First-principles data

Crystal  Space group  Theory  Result
Ti4Al2CN  P-31m  SCAN+rVV10  DOS within ~0.4 eV of E$_{F}$ 0.405 states/eV per atom
Co$_{2}$MoTi$_{3}$Si$_{3}$  Amm2  MACE-MPA-0 (machine-learned potential)  volume 13.6 Å³/atom